Simulation summary

Formula; Symmetry; Case; Method; Remark; Result
first transition state in the aqueous cleavage of the Si-N bond of Si(NH2)3-NHBH2 (a cluster model of SiBN) by acid hydrolysis with H3O⁺; -; "3 further explicit waters, etchant at 1 mol/L, associative path; at this point: Si-O forms"; ωB97M-V/SMD//B3LYP-D4; -; "WBI of the Si–N bond to the leaving group 0.72; intrinsic atomic orbital (IAO) charge on the Si center 1.77 e; IAO charge on the leaving N -0.95 e; bond order (Wiberg) of the nascent Si–O bond 0.11"
the gas-phase reaction Al(N(CH3)2)Br2 → AlHBr2 + CH3NCH2; -; -; ωB97M-V//PBE0-D3(BJ); "this method missed its lab check on main-group barriers; the saddle lies below the separated products"; transition-state enthalpy relative to reactants at 298 K, one step 164.8 kJ/mol
polar o-Hf0.5Zr0.5O2 with 6.25% of the cations replaced by Ti; -; Hf15Zr15Ti2O64 SQS supercell, one configuration, matched to the polar phase's (111) plane at +1% biaxial strain, own lowest-energy orientation; r2SCAN+rVV10; -; "V/N_cation 33.62 Å^3; average in-plane stress (positive = tensile, negative = compressive) 3.0 GPa"
Mo(110) slab with a p(2×1) array of O adatoms in threefold-coordinated hollows (½ monolayer); -; "C atom (in C6H6Mo; bonded to H, 2 C and Mo; one of 6 alike) of reacted Mo(C6H6)2 (split into C6H6Mo (on Mo and O) and C6H6 (with no bond to the surface)), surface coverage 0.89 nm⁻²"; r2SCAN ΔSCF on r2SCAN+rVV10 geometries; "its lab check passed, but had no case like this; other products may be lower"; Fermi-referenced C 1s XPS binding energy calibrated to a single measured peak 284.66 eV
nickeline (nickel monoarsenide); -; cell and coordinates from the r²SCAN meta-GGA; r2SCAN+SOC; the lattice has imaginary phonons at 295 K in one or more functionals; average Fermi velocity 7.54 ×10⁵ m/s
SiHI3* → SiHI2* + I* on the Si-terminated CoSi2(111) surface; -; -; RPBE//rev-vdW-DF2; not checked against measurements; reaction energy with each species adsorbed separately -1.09 eV
SiC (carborundum); #186; 4H structure, (11-20)[0001] shear strain applied, other strain components free to relax; RPBE; -; "true shear stress at a shear strain of 1.4% 2.18 GPa; true shear stress at a shear strain of 3.5% 5.45 GPa; true shear stress at a shear strain of 7% 10.8 GPa; true shear stress at a shear strain of 10.5% 16.0 GPa; true shear stress at a shear strain of 14% 20.9 GPa; true shear stress at a shear strain of 17.5% 25.4 GPa"
alpha-aluminum(III) oxide; -; (V(Al) + F(O)) complex, charge -1, spin 1/2, about C1 symmetry, nucleus: Al with 6 O at 1.83 to 1.99 Å, 1.93 Å from the atom with the most spin; DD-PBE0 on HSE06 geometries; -; "²⁷Al C_Q 3.14 MHz; net spin within the atom's Voronoi cell -0.007 electrons"
InGaZnO4 (indium gallium zinc oxide); #10; (H(i) + Li(Zn)) complex, Ga and Zn ordered in rows, charge 0, C1 symmetry, atom: the defect's Li, with 1 H and 5 O as neighbours; r²SCAN; -; "maximum eigenvalue of the atom's 3×3 on-site Hessian block (all other atoms frozen) 7.25 eV/Å²; middle eigenvalue of the on-site force-constant matrix with all other atoms held fixed 5.98 eV/Å²; on-site IFC (softest axis, other atoms fixed) 1.81 eV/Å²"
tetragonal germanium(IV) oxide; -; As(Ge), charge state +1, free-carrier scattering neglected, defect concentration 1 × 10²⁰ cm⁻³, directionally averaged; HSE06 (partly with r2SCAN force constants) + T-matrix and Boltzmann transport; "the same calculation in r2SCAN missed its lab check on dopants that give free carriers; the defect's scattering is probably a little low; the change in the bonds probably reaches beyond the atoms calculated"; "relative decrease in lattice thermal conductivity κ_L at 300 K 3.6 %; thermal resistivity increment ΔW (300 K) 0.72 m K/kW"
hydroxylated m-HfO2(-111) slab with 2.3 singly coordinated and 2.3 bridge-bonded OH groups per nm² of surface; -; Cl atom (bonded to Al, and to Hf of the surface) of intact adsorbed AlMe2Cl, surface coverage 0.76 nm⁻²; PBEsol ΔSCF on r2SCAN+rVV10 geometries; its lab check passed, but had no case like this; Cl 2p3/2 core-level binding energy (CLBE, from the surface's pre-adsorption vacuum level, aligned to one measured peak) 203.73 eV
Zr-for-Ti substitution at the (100) 180° domain wall of tetragonal PbTiO3; -; a and b constrained to SrTiO3 substrate values, total defect charge q = 0, defect at x, y, z = (0.5, 0.5, 0.5) in the non-polar parent phase cell, one per 145 Å² of wall area; HSE06 on r2SCAN+rVV10 geometries; not checked against measurements; "E_bind (defect–wall, positive when attractive) 0.104 eV; absolute difference in defect energy between the two domains 0.002 eV"
EtI adsorbed on bare β-Mo2N(001); -; adsorbed without dissociation, 0.69/nm²; r2SCAN+rVV10; "the surface is metastable, as it has a lower form; at best metastable, as a reacted form is lower in r2SCAN+rVV10"; "sum of the net atomic Bader charges over the adsorbate -0.21 e; work function change upon adsorption -0.40 eV"
a-GaZnO (Ga:Zn = 1:1); -; "Zn atom (bonded to 4 O; 3.74 Å from the defect) at interstitial H (charge -1; as H on metal; nearest metals Zn at 1.7 Å, Zn at 1.9 Å, Zn at 2.3 Å, Zn at 2.8 Å and Zn at 3.0 Å)"; r²SCAN; "such values missed their lab check; a learned potential made the glass; usually not the lowest form at this charge; includes a lasting rearrangement of the glass; the sign means little, as η is near 1"; "C_Q(⁶⁷Zn) -21.2 MHz; electric-field-gradient (EFG) asymmetry η 0.90"
gaseous RhCp(PF3)⁻; -; doublet, anion of: (cyclopentadienyl)(trifluorophosphine)rhodium; ωB97X-D3(BJ); -; "Hirshfeld atomic charge of Rh 0.00 e; net Hirshfeld charge on the C₅H₅ ligand -0.56 e; Hirshfeld charge of the trifluorophosphine ligand -0.44 e; Hirshfeld spin population on the Rh atom 0.77; Cp spin population (Hirshfeld) 0.14; Hirshfeld spin population on the trifluorophosphine ligand 0.09"
Ru(0001), with a full layer of H in fcc hollows; -; "N atom (in C8H25N4Ti, which has no bond to the surface; bonded to 2 C and Ti; one of 3 alike) of reacted Ti(NMe2)4 (turned into C8H25N4Ti (with H from the slab, with no bond to the surface)), coverage 0.99 per nm²"; r2SCAN ΔSCF on r2SCAN+rVV10 geometries; "its lab check passed, but had no case like this; other products may be lower; the hole is probably overscreened in this small cell; a charge-transfer final state, so the main line may lie higher"; Fermi-referenced N 1s XPS binding energy calibrated to a single measured peak 399.08 eV
beta-Si3N4; P63/m; O on N's site, on the 2c site with 3 Si neighbours at a mean 1.73 Å; HSE; "the host's gap may be too narrow; this method missed its lab check"; "transition level ε(-/+) measured from the VBM 3.94 eV; transition level ε(-/+) measured down from the CBM 1.83 eV"
gas-phase reaction e + NH2I → NHI + H⁺ + 2e; -; -; r2SCAN-D4//ωB97X-D3(BJ); not checked against measurements; thermodynamic energy threshold E_thr at 0 K 17.39 eV
clean TiN(100) slab versus an a-Si3N4 slab with mixed termination (4.3 NH2 + 4.3 NH per nm²); -; "initial uptake of bis(cyclopentadienyl)ruthenium after the inhibitor aniline (100 Pa; a layer with a one-molecule gap in each cell wherever it stays), P_prec = 10 Pa"; transition-state theory on rev-vdW-DF2//r2SCAN+rVV10 (no better than guessing on published processes); "this method missed its lab check on sticking probabilities; first steps on ideal surfaces, not a film's selectivity; one patch of a glass that a learned potential made; the limits are for a further step that takes 1 s or no time; the slab has a lower form; this approach missed its lab check on selectivity; uptake on TiN(100) is rough"; "lower limit of log10 of the uptake rate on TiN(100) over that on Si3N4 at 150 °C 20.9; upper limit of log10 of the uptake rate on TiN(100) over that on Si3N4 at 150 °C 24.8"
F-43m SiGe host with aluminum incorporated at 3.12% of the silicon lattice positions (7.3×10²⁰ cm⁻³); -; periodically doped ordered alloy, neutral impurities, r2SCAN cell parameters from before doping, excluding SOC; TASK on r2SCAN geometries; not checked against measurements; M_rms·V_cell for dopant scattering of holes (q = 0.57 Å⁻¹, states 0.34 eV from E_v) 68 eV Å³
Ru_Ta in a-Ru37Ta37N26; -; mean value over the sites sampled; PBEsol on r2SCAN geometries; "not checked against measurements; a learned potential made the glass; only 2 sites gave a value; sites were chosen for an easy hop of the host's atom"; "binding energy with an adjacent tantalum vacancy, positive when binding is favorable -0.13 eV; vacancy exchange barrier with a neighboring Ta vacancy 1.01 eV; E_a(vacancy hop) − E_a(Ta self-hop), from barrier difference minus vacancy binding -0.42 eV"
amorphous indium gallium zinc oxide with an atomic ratio of In:Ga:Zn = 1:3:6; -; Zn atom (bonded to 6 O at 2.00 to 2.48 Å), defect-free, melt-quenched sample 4; r²SCAN; "such values missed their lab check; a learned potential made the glass"; "C_Q(⁶⁷Zn) -16.9 MHz; electric-field-gradient (EFG) asymmetry η 0.57"
P21/c ZrO2 with 6.25% of the cations replaced by Sr, charge-balanced by O vacancies at 3.12% site concentration; -; no applied stress, one SQS realization with cell contents Zr30Sr2O62; GGA-PBEsol; not checked against measurements; "shortest pseudocubic lattice parameter 5.159 Å; middle pseudocubic lattice parameter 5.218 Å; longest pseudocubic lattice parameter 5.330 Å"
m-zirconium(IV) oxide; -; Be(Zr), most stable geometry for each charge state; r²SCAN; not checked against measurements; "lowest eigenvalue of the elastic dipole tensor in charge state -2, with the Fermi level at the VBM (positive for lattice expansion) -2.3 eV; elastic dipole P_mid (intermediate eigenvalue, positive for outward expansion of the crystal), charge -2, E_F = VBM 2.9 eV; highest elastic dipole principal value for the defect with charge -2, Fermi level at the top of the valence band (expansion positive) 10.7 eV"